Simulation summary

According to PET-MAD-S 1.6+D3(BJ) (machine-learned potential), CsK2Cl3 (P-3m1) has an elastic constant C44 of 15.86 GPa, a Poisson's ratio (Hill average) of 0.276, a longitudinal speed of sound in a polycrystal of 3.466 km/s, a transverse speed of sound in a polycrystal of 1.929 km/s and an elastic Debye temperature of 197.9 K.
According to vdW-DF-cx, RbBrF$_2$ (R-3m) has an elastic constant C44 of -0.37 GPa.
At the MACE-MPA-0 (machine-learned potential) level, CdSc$_2$SiO$_6$ (R3) shows an elastic constant C44 of 65.84 GPa, a Poisson's ratio (Hill average) of 0.298, a longitudinal speed of sound in a polycrystal of 7.270 km/s, a transverse speed of sound in a polycrystal of 3.901 km/s and an elastic Debye temperature of 582.3 K.
At the PET-MAD-S 1.6 (machine-learned potential) level, CuTlSeS (P-4) shows an elastic constant C44 of 32.13 GPa, a Poisson's ratio (Hill average) of 0.349, a longitudinal speed of sound in a polycrystal of 3.680 km/s, a transverse speed of sound in a polycrystal of 1.773 km/s and an elastic Debye temperature of 206.2 K.
At the MACE-MPA-0 (machine-learned potential) level, CrWMo$_2$C$_2$N$_2$ (P-3m1) shows an elastic constant C44 of 161.7 GPa, a Poisson's ratio (Hill average) of 0.308, a longitudinal speed of sound in a polycrystal of 8.017 km/s, a transverse speed of sound in a polycrystal of 4.222 km/s and an elastic Debye temperature of 658.5 K.
According to MACE-MPA-0 (machine-learned potential), Cs2MgH4 (I4/mmm) has an elastic constant C44 of 6.53 GPa, a Poisson's ratio (Hill average) of 0.273, a longitudinal speed of sound in a polycrystal of 3.157 km/s, a transverse speed of sound in a polycrystal of 1.764 km/s and an elastic Debye temperature of 217.4 K.
At the PET-MAD-S 1.6 (machine-learned potential) level, Sr$_5$Ga$_5$Si (P-6m2) shows an elastic constant C44 of 25.18 GPa, a Poisson's ratio (Hill average) of 0.248, a longitudinal speed of sound in a polycrystal of 3.890 km/s, a transverse speed of sound in a polycrystal of 2.253 km/s and an elastic Debye temperature of 249.3 K.
At the PET-OMat-S (machine-learned potential) level, Al5MoRh4 (P4/mmm) shows an elastic constant C44 of 108.8 GPa, a Poisson's ratio (Hill average) of 0.302, a longitudinal speed of sound in a polycrystal of 6.186 km/s, a transverse speed of sound in a polycrystal of 3.293 km/s and an elastic Debye temperature of 455.9 K.
At the PET-OMAD-S (machine-learned potential) level, Ta$_5$Hf$_2$ (I4/mmm) shows an elastic constant C44 of 35.74 GPa, a Poisson's ratio (Hill average) of 0.403, a longitudinal speed of sound in a polycrystal of 3.275 km/s, a transverse speed of sound in a polycrystal of 1.321 km/s and an elastic Debye temperature of 167.7 K.
At the r2SCAN level, MnRu$_2$PtNi$_4$ (P4/mmm) (remark: doubtful) shows an elastic constant C44 of 113.6 GPa, a Poisson's ratio (Hill average) of 0.307, a longitudinal speed of sound in a polycrystal of 5.122 km/s, a transverse speed of sound in a polycrystal of 2.702 km/s and an elastic Debye temperature of 385.9 K.
According to SevenNet-0 (machine-learned potential), MnPd2Al4 (R-3m) has an elastic constant C44 of 31.78 GPa, a Poisson's ratio (Hill average) of 0.354, a longitudinal speed of sound in a polycrystal of 5.364 km/s, a transverse speed of sound in a polycrystal of 2.548 km/s and an elastic Debye temperature of 343.2 K.
According to MACE-MPA-0 (machine-learned potential), Al$_4$Si$_3$GeO$_{14}$ (R-3m) has an elastic constant C44 of 161.3 GPa, a Poisson's ratio (Hill average) of 0.258, a longitudinal speed of sound in a polycrystal of 10.14 km/s, a transverse speed of sound in a polycrystal of 5.788 km/s and an elastic Debye temperature of 922.7 K.